Sc8N5 (R-3m, no. 166) by r2SCAN with the coupling to phonons → r2SCAN electronic specific heat coefficient γ, including any spin-orbit correction 19.96 mJ/(mol K²)
(10-2)-oriented Nb3LaO9 surface (P2_1/m, no. 11) by r2SCAN → surface energy γ 0.6 J/m^2
HfLi2O3 (Cmmm, no. 65) by HSE06, on the structure from r2SCAN → HSE06 electronic dielectric constant 3.38
Sn2Cs2O3 (Pnma, no. 62) by r2SCAN+rVV10 → shear modulus 11 GPa, elastic modulus 27 GPa
Ga3AgAs2Se2 (P-4m2, no. 115) by r2SCAN+rVV10 → mass per unit volume 5.51 g/cm3, energy relative to competing phases 18 meV/atom, crystal binding energy relative to isolated atoms 3.43 eV per atom
InNdO3 perovskite by r2SCAN → cell volume per atom 14 Å³ per atom
tetragonal PbTiO3 (P4mm), (102) surface by PBEsol → surface energy γ 0.8 J/m^2
Y2Zn2Te (P-6m2) by r2SCAN+rVV10 → transport spin polarisation Pt (negative for minority spin) 0.00 %, square root of the Fermi-surface average of v_F² 3.62 10⁵ m/s, ωp,min over all directions 2.09 eV, ρλ product 23.4 10⁻¹⁶ Ω m², (ρλ)_min (best transport axis) 19.5 10⁻¹⁶ Ω m², ρ × λ (worst-case axis) 39.1 10⁻¹⁶ Ω m²